Simulation summary

r²SCAN+rVV10 predicts that Pm-3m Ti3AlC(100) on F-43m ZnS(110) (remark: this method failed a lab check: work of separation) has a work of separation of 1.44 J/m².
r²SCAN+rVV10 gives cubic DyH₂ (111) grown on tetragonal Zr₂Si (101) a work of separation of 1.88 J/m², a shortest distance across of 2.03 Å and a contact potential of -0.445 eV.